With r2SCAN+rVV10, we obtain for Pm-3m ScRh3(100) on Fm-3m ThGe(100) an interfacial work of separation of 3.86 J/m², a minimum atom–atom distance between film and substrate of 2.41 angstrom and a Φ(ScRh₃) − Φ(ThGe) of 1.15 eV.